Calculated properties

the reactant complex of the gas-phase ligand exchange Hf(N(CH3)2)4 + SiH2I2 → Hf(N(CH3)2)3I + SiH2IN(CH3)2 (spin multiplicity 1) was studied in ωB97M-V//ωB97X-D3(BJ) (remark: not checked against measurements), where its H − H(separated reactants) at 298 K equals -44.0 kJ mol⁻¹. Within PBE0-D3(BJ)//ωB97X-D3(BJ), an intermediate of the gas-phase ligand exchange Ta(CH3)2Cl3 + Al(CH3)3 → Ta(CH3)3Cl2 + Al(CH3)2Cl (singlet, with both the old and the new bonds) (remark: not checked against measurements) is found to have a H − H(separated reactants) at 298 K of -36.0 kJ mol⁻¹. a ligand-exchange intermediate for RhF$_{6}$(g) + SiH$_{2}$I$_{2}$(g) → RhF$_{5}$I(g) + SiH$_{2}$FI(g) (multiplicity 4, sole reacting bonds old Rh-F and new Si-F) was studied in ωB97M-V//ωB97X-D3(BJ) (remark: not checked against measurements), where its H − H(separated reactants) at 298 K equals -344.7 kJ mol⁻¹. Within PW6B95-D3(BJ)//ωB97X-D3(BJ), the reactant complex of the gas-phase reaction MoH2Cp2 + Si(OOH)(OSiH3)3 → MoH(OOSi(OSiH3)3)Cp2 + H2 (singlet; second reactant: a molecular model of a hydroperoxide; surface modeled: silica) (remark: not checked against measurements) is found to have a H − H(separated reactants) at 298 K of -55.1 kJ mol⁻¹. Within PBE0-D3(BJ)//ωB97X-D3(BJ), the association complex formed by PtH$_{3}$F$_{3}$ and AlH$_{3}$ in the gas phase before they exchange ligands to yield PtH$_{4}$F$_{2}$ and AlH$_{2}$F (total spin 1) (remark: not checked against measurements; a species has a lower, rearranged form; strong spin-orbit coupling is left out) is found to have a H − H(separated reactants) at 298 K of -561.6 kJ mol⁻¹. Within PW6B95-D3(BJ)//ωB97X-D3(BJ), the reactant complex of the gas-phase protolysis Ga(C2H5)2Cl + HCl → Ga(C2H5)Cl2 + C2H6 (singlet) (remark: not checked against measurements) is found to have a H − H(separated reactants) at 298 K of -25.3 kJ mol⁻¹. the reactant complex of the gas-phase oxidative addition Rh(Me-amd)(CO)2 + SiH2Cl2 → Rh(Me-amd)(SiH2Cl)Cl(CO)2 (singlet; Me-amd: N,N'-dimethylacetamidinate) was studied in ωB97M-V//ωB97X-D3(BJ) (remark: not checked against measurements), where its H − H(separated reactants) at 298 K equals -29.7 kJ mol⁻¹. Within r²SCAN-D4//ωB97X-D3(BJ), the reactant complex of the gas-phase abstraction Ru(CH2CHCHCH2)(PhEt) + O → Ru(cyclo[C(CH2CH2)CHCHCHCHCH])(CH2CHCHCH2) + OH (triplet; PhEt: ethylbenzene) (remark: not checked against measurements) is found to have a H − H(separated reactants) at 298 K of -252.7 kJ mol⁻¹. Within r²SCAN-D4//ωB97X-D3(BJ), the reactant complex of the gas-phase oxidative addition RhCp + H2S → RhHCp(SH) (total spin 1) (remark: not checked against measurements) is found to have a H − H(separated reactants) at 298 K of -127.4 kJ mol⁻¹. Within ωB97M-V//ωB97X-D3(BJ), the product complex of the gas-phase reaction Ru(dmpd)2 + SiH(NH2)3 → RuH(dmpd) + Si(NH2)3(CH(C(CH2)(CH3))2) (singlet; second reactant: a molecular model of a hydride on nitride; surface modeled: silicon nitride; dmpd: 2,4-dimethylpentadienyl) (remark: not checked against measurements) is found to have a H − H(separated reactants) at 298 K of -7.7 kJ mol⁻¹. Within PW6B95-D3(BJ)//ωB97X-D3(BJ), the product complex of the gas-phase protolysis YCp3 + HCOOH → Y(HCOO)Cp2 + CpH (spin multiplicity 1) (remark: not checked against measurements) is found to have a H − H(separated reactants) at 298 K of -106.2 kJ mol⁻¹. a reaction intermediate (HfF$_{4}$ + SiF$_{2}$ → Hf(SiF$_{3}$)F$_{3}$, insertion, gas phase) (spin multiplicity 1, containing both the breaking and the forming bonds) was studied in ωB97M-V//ωB97X-D3(BJ) (remark: not checked against measurements), where its H − H(separated reactants) at 298 K equals -89.1 kJ mol⁻¹. Within PW6B95-D3(BJ)//ωB97X-D3(BJ), the reactant complex of the gas-phase abstraction Ir(MeCp)(chd) + O → Ir(cyclo[CH2CHCHCHCHCH])(MeCp) + OH (triplet; chd: 1,3-cyclohexadiene) (remark: not checked against measurements) is found to have a H − H(separated reactants) at 298 K of -177.2 kJ mol⁻¹. the exit-channel complex of the gas-phase Pt(CH$_{3}$)$_{2}$(CO)$_{2}$ + AlH$_{3}$ → PtH(CH$_{3}$)(CO)$_{2}$ + AlH$_{2}$(CH$_{3}$) ligand exchange (spin multiplicity 1) was studied in PBE0-D3(BJ)//ωB97X-D3(BJ) (remark: not checked against measurements), where its H − H(separated reactants) at 298 K equals -91.1 kJ mol⁻¹. Within r²SCAN-D4//ωB97X-D3(BJ), the exit-channel complex of the gas-phase SiCl$_{3}$CH$_{2}$CH$_{3}$ + Zn(C$_{2}$H$_{5}$)$_{2}$ → SiCl$_{2}$(CH$_{2}$CH$_{3}$)$_{2}$ + Zn(C$_{2}$H$_{5}$)Cl ligand exchange (spin multiplicity 1) (remark: not checked against measurements) is found to have a H − H(separated reactants) at 298 K of -111.2 kJ mol⁻¹. Within PBE0-D3(BJ)//ωB97X-D3(BJ), the exit-channel complex of the gas-phase TiH$_{2}$F$_{2}$ + SiH$_{4}$ → TiH$_{3}$F + SiH$_{3}$F ligand exchange (spin multiplicity 1) (remark: not checked against measurements) is found to have a H − H(separated reactants) at 298 K of 50.9 kJ mol⁻¹.